With LAK on r2SCAN geometries, we obtain for a Zn atom (bonded to 4 O; 3.98 Å from the defect) at interstitial H (charge -1; as H on metal; nearest metals In at 1.8 Å, Zn at 1.9 Å, Zn at 2.1 Å, Zn at 2.3 Å and In at 3.2 Å) in amorphous InGaZnO4 (cooled at 3 K/ps) (remark: such values missed their lab check; a learned potential made the glass; usually not the lowest form at this charge; includes a lasting rearrangement of the glass) a quadrupole coupling C_Q of ⁶⁷Zn of 14.1 MHz.